Calculated properties

RuRhZnSn (space group F4̄3m), (110)-oriented surface, 6.5 Å film; SOGGA (remark: doubtful: it includes the strain energy of another functional's geometry); surface energy σ: 1.94 J m-2
Ti₆MnP₂ (space group P6̄2m), (101̄0)-oriented surface, 5.9 Å film; PBEsol; surface energy σ: 2.12 J m-2